Simulation summary

BaO3S in P21/m was studied in DFT (PBEsol) (remark: without LO-TO splitting), where its highest Γ-point phonon frequency equals 941 cm⁻¹.
Ag2Cl3Cs in Immm was studied in GAM (remark: without LO-TO splitting), where its highest Γ-point phonon frequency equals 179 cm⁻¹.
Within r²SCAN+D3(BJ), CNbSe2Ta in C2/m is found to have a calculated bandgap of 0.0 eV.
AlAsGa3N3 in Cm was studied in r2SCAN meta-GGA (remark: without LO-TO splitting), where its highest Γ-point phonon frequency equals 628 cm⁻¹.